Computed values

r2SCAN+rVV10 run on KBr(100) [Fm-3m]/SiC2N4(100) [Pn-3m] junction finished: work of separation = 0.593 J/m², shortest distance across = 2.34 Å, interface dipole = -2.49 eV
r2SCAN+rVV10 run on P-3m1 ZrS2(0001) on Ia-3 Gd2O3(110) finished: work of separation = 0.470 J/m², shortest distance across = 2.75 Å, interface dipole = 0.843 eV
HSE06 + spin-orbit coupling run on MgSe/MgSe0.5Te0.5 on Zn0.25Cd0.75Se(001) finished: electron barrier from the first layer into the second = 0.264 eV, calculated first layer's gap = 3.47 eV, calculated second layer's gap = 2.73 eV
r2SCAN+rVV10 run on Bi2TeO5(100) [Aem2]/PdS2(001) [Pbca] junction finished: work of separation = 0.352 J/m², shortest distance across = 2.95 Å, interface dipole = -0.0500 eV
DFT (r2SCAN) run on orthorhombic Zr3P(041) surface in Cmcm, orthorhombic finished: surface energy = 1.89 J/m2
r2SCAN+rVV10 run on SrO(100) [Fm-3m]/SrO2(001) [I4/mmm] junction, fit 2 finished: work of separation = 0.456 J/m², shortest distance across = 2.60 Å, interface dipole = -0.388 eV
r2SCAN+rVV10 run on MgI2(0001) [P-3m1]/Ag2GeS3(100) [Cmc2_1] junction finished: work of separation = 0.212 J/m², shortest distance across = 3.53 Å, interface dipole = -0.195 eV
r2SCAN+rVV10 run on Pm-3m RuAl(111) on Pm-3m NiAl(111), fit 4 finished: work of separation = 6.61 J/m², shortest distance across = 2.46 Å, contact potential = -0.00439 eV
r2SCAN+rVV10 with HSE06 band edges run on ZnSe(110) [F-43m]/GdTaO4(001) [P2/c] heterointerface (remark: 4f levels left out) finished: valence offset (film less substrate) = 2.82 eV, conduction offset (film less substrate) = -0.438 eV
r2SCAN+rVV10 with HSE06 band edges run on HfSiO4(110) [I4_1/amd]/TiO2(100) [P4_2/mnm] heterointerface, fit 2 finished: valence offset (film less substrate) = -0.808 eV, conduction offset (film less substrate) = 3.11 eV
DFT (r2SCAN) run on Mg/CdSe(0001) interface finished: interface energy = -1.32 J/m²
r2SCAN+rVV10 with HSE06 band edges run on InSe/In2Se3-tet heterobilayer finished: electron barrier from the lower sheet into the upper = -0.0858 eV